DFT results

fluorinated monoclinic HfO₂(1̄11) with 18.3 × 10¹⁴ F atoms/cm², one impact of a neutral 25 eV Ar atom, incident along the normal, aimed at a point 0.1 Å from the highest atom, which is F, on a line that passes 0.08 Å from F 1.8 Å above the top and 0.69 Å from Hf at the top, slab at 0 K, depths below the host's highest atom, negative above it by r2SCAN molecular dynamics (remark: one trajectory, not a mean) → projectile dNN (t = 97.9 fs) 3.26 Å
β-phase Si₃N₄(0001) with surface group densities of 6.0 nm⁻² (NH₂) and 6.0 nm⁻² (NH), reaction N-Ti(NMe2)3* + NH3 → N-Ti(NH2)(NMe2)2* + HNMe2 (co-reactant's ligand exchange; following N-H* + Ti(NMe2)4 → N-Ti(NMe2)3* + HNMe2; the grafted Ti is bonded to one NH of the surface), 1.50 nm² supercell by r2SCAN+rVV10 (remark: this method missed its lab check on barriers; includes a rearrangement after desorption) → overall energy barrier including desorption (largest rise from any state to a later one) 0.85 eV
the gas-phase abstraction Zn(C2H5)2 + OH → Zn(CH3CH)(C2H5) + H2O by r2SCAN-D4//ωB97X-D3(BJ) → ΔH_rxn at 298 K -102.0 kJ/mol
O monovacancy near the interface of Al₂O₃-capped, As-terminated In₀.₅Ga₀.₅As(001), 1.0 Å into the amorphous Al2O3 from interface 1, the upper As-terminated (001) face of In0.5Ga0.5As against Al2O3, total charge +1, reaction: H in the O vacancy → the vacancy + H on a nearby anion by HISS (remark: one path at one site in one model; more than one step, with one saddle converged; not checked against measurements) → forward reaction barrier 2.22 eV, reverse reaction barrier 0.58 eV
interstitial O atom at the Ru(0001)/CoSi₂(111) coincidence interface with Si termination on the CoSi₂ side, energetically preferred interstitial position, 0.86 nm² per solute atom, surface-cell ratio 7:13, rotation angle 5.2°, 2% and 2% strain applied to Ru by DFT-r2SCAN (remark: not checked against measurements; an idealized interface, with no sites tried inside the Ru) → energy change on segregation from an interstitial site in bulk CoSi₂ (negative if energetically favourable) -0.72 eV
AlN (P63mc), wurtzite structure, under a constant hydrostatic pressure of 8 GPa, in tension along [2-1-10], other stresses relaxed, stress and strain counted from the hydrostatic state by DFT-r2SCAN → H(ε = 13.8%) − H(ε = 0) in tension 154.9 meV per atom, H(ε = 14.4%) − H(ε = 0) in tension 166.2 meV per atom, H(ε = 14.7%) − H(ε = 0) in tension 171.8 meV per atom
single interstitial In atom in a-Ta₂N, largest interstitial voids as initial sites, relaxed, arithmetic mean over sites by DFT-r2SCAN (remark: this method missed its lab check; a learned potential made the glass; other atoms move most in some hops; single hops understate the barrier to diffusion) → lowest hopping barrier (single jump) 1.95 eV, dissolution energy at the saddle point of the lowest-barrier hop, relative to bulk In 3.33 eV
BAs (F4̄3m), 30° Shockley partial dislocation, Burgers vector 1/6⟨112⟩, line along ⟨110⟩, glide plane (111), core structure: glide set, with its core atoms paired along the line, dipole array with cores 16 Å apart by DFT-r2SCAN (remark: not checked against measurements) → lower end of the bond-angle range at the B core 87 °, upper limit of the bond-angle range at the B core 130 °, lowest Voronoi volume change per atom with respect to the bulk, B core -8.0 %, max. ΔV/V_bulk of the atomic Voronoi cells at the B core 12.6 %
splitting of a free HfOF molecule into neutral HfO and F fragments by PBE0-D3(BJ)//ωB97X-D3(BJ) (remark: not checked against measurements) → 0 K bond dissociation energy 5.88 eV
the gas-phase dissociation TaCl3(OH) → TaCl3 + OH by CCSD(T)//ωB97X-D3(BJ) (remark: not checked against measurements; a ground state's spin is unsure) → 0 K bond dissociation energy 4.83 eV
reaction Ru(cyclo[C(CHCH3)CHCHCHCH])(dmpd)* → Ru(dmpd)* + cyclo[C(CHCH3)CHCHCHCH]* on Ru(0001), dmpd: 2,4-dimethylpentadienyl by harmonic transition-state theory on rev-vdW-DF2 (remark: this method missed its lab check on barriers; the barrier may be far too high, as the path may not begin at the reactant's lowest pose) → log10 kf(200 °C) in s⁻¹ 4.1, log10 kf(300 °C) in s⁻¹ 5.6, log10 kf(400 °C) in s⁻¹ 6.7, log10 of the backward rate constant in site⁻¹ s⁻¹ at 300 °C and unit coverages 2.3
Si(111) with one H on each top Si atom, etch step (*Si)SiF3 → *SiF + SiF2(g) (SiF2 leaving), 1.15 nm² supercell by r2SCAN+rVV10 → zero-point correction to the activation barrier -0.06 eV, ZPE(separated products) − ZPE(reactants) -0.08 eV